First-principles data

formula	space group	functional	result
Ca1 Ge4 La1 Ni2	Amm2, No. 38	r²SCAN	bulk modulus K 92 GPa
Al1 Ir1 Rh1 Ta1	I-4m2, No. 119	r²SCAN	electronic DOS at the Fermi energy 0.21 per eV per atom